We ran PBE on P substituting for Se in Bi2O2Se (I4/mmm) (1 in 5) and found that its highest spin magnetic moment among all atomic sites is 0.231 μ_B.

We ran PBE on a sheet of MnBi2Te4 and found that its highest spin magnetic moment among all atomic sites is 4.106 μ_B.

When α-MnTe (P6_3/mmc) is calculated with HSEsol, the highest spin magnetic moment among all atomic sites is 4.451 μ_B. When it is measured, the ordered moment is 5 μB (NiAs type, for Mn).

We ran PBEsol on FeNiHf2O6 (R3) and found that its highest spin magnetic moment among all atomic sites is 3.657 μ_B.

We ran r²SCAN on a 2D sheet of BiCrS2Br2 (Pmm2) (1 monolayer) and found that its highest spin magnetic moment among all atomic sites is 3.088 μ_B.

When a sheet of Ni2Ga2S4Br3Cl is calculated with HSE06 (remark: doubtful: a missing or small moment may come from starting with too little spin, or none), the highest spin magnetic moment among all atomic sites is 0.000 μ_B.

We ran PBE+D3 on Al_Sb (q = 0) in AlSb (P3m1) (biaxial ε∥ = +1% on (0001), 36 atoms/cell) and found that its highest spin magnetic moment among all atomic sites is 0.000 μ_B.

We ran r²SCAN+rVV10 on PdNiAuAg (Cm) and found that its highest spin magnetic moment among all atomic sites is 0.918 μ_B.